hybrid DFT (HSE06) run on an adatom of Ti on the Se face on free-standing monolayer WSSe (Janus 2H) (remark: the same atoms are lower as another defect; not checked against measurements) finished: formation energy when neutral (from hcp Ti) = 3.18 eV
PBEsol ΔSCF on r2SCAN+rVV10 geometries run on clean RuAl(110) surface, surface Al atom (bonded to 6 Ru and 3 Al, and to Zn of the adsorbate; 0.1 Å below the adsorbate-free surface's top heavy atom; one of 2 alike) beside intact adsorbed ZnEt2, adsorbed at a surface density of 1.00 × 10¹⁴ per cm² (remark: its lab check passed, but had no case like this; its calibration, in a metal, may not carry over; at best metastable, as a reacted form is lower) finished: core-level Al 2p3/2 binding energy (from the Fermi level, calibrated to one measured line) = 71.68 eV
DFT (r2SCAN) run on amorphous In2O3, In atom (bonded to 6 O; 3.86 Å from the defect) at interstitial H (charge -1; as a hydroxyl; nearest metals In at 2.6 Å, In at 2.7 Å, In at 2.8 Å, In at 2.9 Å and In at 2.9 Å) (remark: such values missed their lab check, which had only other elements; a learned potential made the glass; it may ionize in a larger cell; metals trap two of the electrons, and in HSE06 such forms are almost never as stable as charge +1; includes a lasting rearrangement of the glass) finished: quadrupole coupling C_Q of ¹¹⁵In = 124 MHz, field-gradient asymmetry η = 0.68
r2SCAN+rVV10//rev-vdW-DF2 run on decomposition of surface-bound CHCHCHCHCCC to surface-bound CCHCHCHCCC and hydrogen adatom on Mo(110) (remark: the same calculation in rev-vdW-DF2 missed its lab check) finished: activation barrier from the adsorbed reactant = 0.44 eV
DFT (r2SCAN) run on titanium disilicide (Fddd, No. 70), V_Ti–C complex (remark: not checked against measurements) finished: log10 of the vacancies per host atom needed to trap half of the C (100 °C) = -9.0, log10 of the vacancies per host atom needed to trap half of the C (400 °C) = -5.3, log10 of the vacancies per host atom needed to trap half of the C (800 °C) = -3.6
hybrid DFT (HSE06) run on Mo-substitutional Si in freestanding ML MoSi2N4 (remark: such values missed their lab check) finished: transition level above valence band (-1/-2) = 1.88 eV, transition level below conduction band (-1/-2) = 0.41 eV, transition level relative to the vacuum level (-1/-2) = -3.92 eV
r2SCAN molecular dynamics run on uncovered Pt(111) substrate, one impact of a neutral 6.8 eV Xe atom, polar angle of incidence 45°, impact parameters of 0.88 Å and 1.29 Å with respect to two first-layer Pt atoms, surface temperature 0 K (remark: not checked against measurements; one trajectory, not a mean) finished: number of the slab's bonds left broken = 0.00
RPBE//rev-vdW-DF2 run on reaction RuF5* + Si* → RuF4* + SiF* on the Ru(0001) surface (remark: this method puts whole depositions too far uphill) finished: reaction energy (each species adsorbed separately) = -1.71 eV
DFT-PBEsol run on t-phase ZrO2 (P42/nmc) with 3.12% Zn (cation-site basis) and 1.56% compensating O vacancies (O-site basis), coherent with the (001) plane of the polar phase at 0% biaxial strain, in its own most stable orientation, one SQS supercell (Zr31ZnO63) (remark: the same calculation in r2SCAN+rVV10 missed its lab check) finished: mean static permittivity (at fixed strain) = 54.0, static permittivity normal to the film (at fixed strain, with its fourfold axis in the film's plane) = 71.9, lowest principal static permittivity (at fixed strain) = 19.9, middle principal static permittivity (at fixed strain) = 69.9, highest principal static permittivity (at fixed strain) = 72.3
r2SCAN-D4//ωB97X-D3(BJ) run on the gas-phase dissociation SbH2(SH) → SbH(SH) + H (remark: not checked against measurements) finished: bond dissociation energy at 0 K = 2.57 eV
r2SCAN+rVV10 run on bare (110) face of tungsten, chlorotrimethylsilane adsorbed, simulation cell cross-section 1.13 nm² finished: change in the cell's dipole moment on adsorption (positive if its positive end points outward) = 0.76 e Å, change in work function on adsorption = -1.22 eV, zero-point correction to the adsorption energy = -0.01 eV, harmonic entropy of adsorption (250 °C, 1 bar) = -149 J/(mol K)
ωB97M-V/SMD//B3LYP-D4 with 12 explicit outer waters plus a DLPNO-CCSD(T) correction found without them run on aqueous equilibrium [Ge(OH)5]⁻ + C6H6O2 ⇌ [Ge(C6H4O2)(OH)3]⁻ + 2 H2O, ligand, in any protonation state: catecholate (remark: not checked against measurements, and ωB97M-V/SMD's mean absolute error on binding constants is 1.8 log units) finished: log10 of the equilibrium constant at 25 °C = 7.0
HSE06 on r2SCAN+rVV10 geometries run on baddeleyite-type (P21/c) ZrO2 with 3.12% of O sites left empty and no charge compensation of the vacancies, epitaxially matched to polar-phase (001) at -2% in-plane biaxial strain, oriented to minimize its own energy, Zr32O62 cell (remark: not checked against measurements) finished: calculated band gap (counting any defect levels) = 1.5 eV
RPBE//r2SCAN+rVV10 run on Si(100)-(2×1)-H with singly H-terminated dimer atoms, reaction Si-H* + AlCl3 → Si-AlCl2* + HCl (ligand exchange on a hydrogen-ended surface), periodic surface cell, 1.18 nm² (remark: not checked against measurements) finished: adsorption energy before reaction (negative if bound) = 0.06 eV, reaction energy (from the separated reactants to the separated products) = 1.13 eV, reaction energy (from the separated reactants to the adsorbed products, before desorption) = 1.08 eV, desorption energy of the gaseous product = 0.04 eV
CCSD(T)//ωB97X-D3(BJ) run on Ir(CO)⁺ formation from gas-phase IrH(CO) (e⁻ + IrH(CO) → Ir(CO)⁺ + H + 2e⁻) (remark: not checked against measurements; includes a large, rough spin-orbit shift) finished: thermochemical threshold energy at 0 K = 11.49 eV
DFT (r2SCAN) run on amorphous-phase InGaZnO4, O atom (bonded to 2 In and 1 Ga; to 2 In, 1 Ga and 1 Zn without the defect; 2.52 Å from the defect) at an O vacancy holding one H (charge -1; as H on metal; the missing O was bonded to 2 Ga and 1 Zn; nearest metals In at 2.0 Å, In at 2.1 Å, In at 2.4 Å, Ga at 2.8 Å and Ga at 3.5 Å) (remark: not checked against measurements; a learned potential made the glass; it may ionize in a larger cell; metals trap two of the electrons, and in HSE06 such forms are almost never as stable as charge +1; without the cell's charged background, about 0.2 eV higher per unit of positive charge; with the core hole its sign may differ) finished: initial-state O 1s binding-energy shift (relative to its element's mean in the defect-free film) = -0.35 eV, initial-state O 1s binding-energy shift (relative to the same atom without the defect) = -0.88 eV
DD-RSH-CAM run on cubic diamond (carbon), substitutional H atom finished: distance from the H atom to its nearest neighbour, C (charge +1) = 1.06 Å, displacement of the H atom from the lattice site (charge +1) = 0.63 Å, distance from the H atom to its nearest neighbour, C (charge 0) = 1.07 Å, displacement of the H atom from the lattice site (charge 0) = 0.59 Å, distance from the H atom to its nearest neighbour, C (charge -1) = 1.07 Å, displacement of the H atom from the lattice site (charge -1) = 0.59 Å
scalar-relativistic r2SCAN run on an isolated pair of neutral Fe and Br atoms, lowest electronic state found, classical scattering by the repulsive part of the potential, Br striking Fe at rest, by laboratory energy (remark: not checked against measurements) finished: nuclear stopping cross section (at 243 eV) = 441 eV Å², nuclear stopping cross section (at 729 eV) = 831 eV Å², nuclear stopping cross section (at 2431 eV) = 1490 eV Å², nuclear stopping cross section (at 7292 eV) = 2240 eV Å²
PBEsol ΔSCF on r2SCAN+rVV10 geometries run on adsorbate-free Al (111) facet, Cl atom (bonded to B) of intact adsorbed BCl3, adsorbed at a surface density of 0.91 × 10¹⁴ per cm² (remark: its lab check passed, but had no case like this) finished: core-level Cl 2p3/2 binding energy (from the Fermi level, calibrated to one measured line) = 199.27 eV
DFT (r2SCAN) run on amorphous oxide of In and Ga in the atomic ratio 3:1, Ga atom (bonded to 4 O at 1.80 to 1.91 Å), sample 2, generated by quenching, no defect introduced (remark: such values missed their lab check; a learned potential made the glass) finished: quadrupole coupling C_Q of ⁷¹Ga = 13.9 MHz, field-gradient asymmetry η = 0.10
one-shot HSE06 on r2SCAN+rVV10 orbitals and geometries run on a free-standing (101) film of 4 cation layers cut from anatase (I41/amd) TiO2, 2×1 cell, with 2 NH3 taken up on each face per 39 Å² cell (remark: not checked against measurements; sensitive to the arrangement of H; the k-mesh can miss a band edge) finished: ionisation energy (mean of both faces) = 5.38 eV
RPBE//rev-vdW-DF2 run on elementary step CH3NH* → CH2NH* + H* at the Al/Rh-terminated (110) surface of RhAl (remark: not checked against measurements) finished: reaction energy (each species adsorbed separately) = 0.33 eV
r2SCAN+rVV10//rev-vdW-DF2 run on reaction Al(C2H5)(acac)* → Al(C2H5)* + acac* on Al-terminated θ-CuAl2(001), acac: acetylacetonate (remark: the same calculation in rev-vdW-DF2 missed its lab check; DFT didn't follow the whole path) finished: activation barrier from the adsorbed reactant = 0.99 eV
DFT (LDA) run on t-phase HfO2 (P42/nmc) with 6.25% Y (cation-site basis) and 1.56% compensating O vacancies (O-site basis), coherent with the (111) plane of the polar phase at +3% biaxial strain, in its own most stable orientation, one SQS supercell (Hf30Y2O63) (remark: not checked against measurements; the tetragonal cell is distorted, and is tetragonal only on average) finished: shortest edge of the pseudocubic cell = 5.069 Å, middle edge of the pseudocubic cell = 5.079 Å, longest edge of the pseudocubic cell = 5.165 Å
r2SCAN-D4/SMD//B3LYP-D4 run on aqueous cleavage of the Zn-O bond of Zn(OH)(H2O)2-OIn(OH)2(H2O) (a cluster model of an oxide of In, Ga, Zn or Sn, such as IGZO or ITO) by acid hydrolysis with H3O⁺, reactants plus 3 explicit H2O, etchant conc. 1 M, hydrolysis route (remark: this method missed its lab check; the metal has fewer neighbors than in many solids, so may react far more easily than its film; the metal may hold too few waters; ωB97M-V's barriers on metals are below measured ones; forms with a further bridge, which can be much lower, were left out) finished: Gibbs energy barrier at 25 °C (largest rise from the reactants or any minimum reached first) = 28.4 kJ/mol, log10 of the Eyring rate per bond in s⁻¹ (25 °C, 1 mol/L of etchant) = 7.8
hybrid DFT (HSE06) run on 4H-SiC (P63mc), interstitial Pd (remark: a lower state may be missing; a further charge may be stable; a charge may not be stable; this method missed its lab check) finished: highest stable charge = 2 e
r2SCAN-D4//PBE0-D3(BJ) run on the gas-phase reaction InH(NMe2)2 → In(NMe2)2 + H (remark: not checked against measurements) finished: bond dissociation enthalpy at 298 K = 262.9 kJ/mol
hybrid DFT (HSE06) run on m-zirconium(IV) oxide, interstitial N, ground-state configuration in each charge state (remark: not checked against measurements) finished: change in formation energy at a hydrostatic volume change of -1.5% (charge -1, Fermi level at the valence band top) = 109 meV, change in formation energy at a hydrostatic volume change of +1.5% (charge -1, Fermi level at the valence band top) = -76 meV, change in formation energy at -2% biaxial strain in the (001) plane (charge -1, Fermi level at the valence band top) = 234 meV, change in formation energy at +2% biaxial strain in the (001) plane (charge -1, Fermi level at the valence band top) = -178 meV, change in formation energy at -1% strain under uniaxial stress along [100] (charge -1, Fermi level at the valence band top) = 55 meV, change in formation energy at +1% strain under uniaxial stress along [100] (charge -1, Fermi level at the valence band top) = -48 meV
vdW-DF2 run on EtOH adsorbed on bare TiN(111), ending in Ti, coverage 1.08 per nm², reacted: split into C2H5O (on Ti) and H (on Ti), 1 O-H bond opened (remark: the same calculation in r2SCAN+rVV10 missed its lab check; other products may be lower) finished: reactive adsorption energy from the gas (negative if exothermic) = -4.26 eV
ωB97M-V//r2SCAN+rVV10 run on amorphous SiO2 with 4.1 OH per nm², reaction O-[C4H12NSi]* + Hf(MeCp)2Me(OMe) → O-Hf(MeCp)2(OMe)* + [C4H12NSi]Me (Hf(MeCp)2Me(OMe) = methoxo(methyl)bis(methylcyclopentadienyl)hafnium) at a full inhibitor layer of bis(dimethylamino)dimethylsilane (bound by SiMe2(NMe2)2 + H* → SiC4H12N* + C2H7N; 2.1 per nm²), less one molecule per cell,, 1.45 nm² cell (remark: not checked against measurements; one patch of a glass that a learned potential made; the reference layer relaxed to a lower form; the slab has a lower form) finished: reaction energy (from the separated reactants to the adsorbed products) = -0.26 eV, reaction energy (from the separated reactants to the separated products) = -0.37 eV
RPBE//r2SCAN+rVV10 run on CoCl2(10-14), reaction Co* + Cl* + HCOOH(g) → Co(HCOO)* + HCl(g) at a top Co atom (originally bonded to 5 Cl), 1.49 nm² cell (remark: not checked against measurements) finished: reaction energy of the ligand's uptake = 0.54 eV
HSE06 ΔSCF on r2SCAN+rVV10 geometries run on amorphous Si3N4 with 4.3 NH2 and 4.3 NH per nm², O atom (bonded to N and Si of the surface) of adsorbed atomic O, coverage 0.86 per nm² (remark: not checked against measurements; one small patch, and a learned potential made the glass; the surface is metastable, as it has a lower form; a bond of the surface opens; less sure, as electrons probably drifted into a level that the hole pulls down) finished: core-level O 1s binding-energy shift (relative to O bonded to 2 H in gaseous H2O) = -4.01 eV